{"formula": "Cu2CdSiSeTe3", "sg": "Cm", "case": "[100] axis strained uniaxially by -2%", "xc": "HISS", "minimum optical phonon frequency ω_min at the Γ point (imaginary modes negative) [1/cm]": 49.31}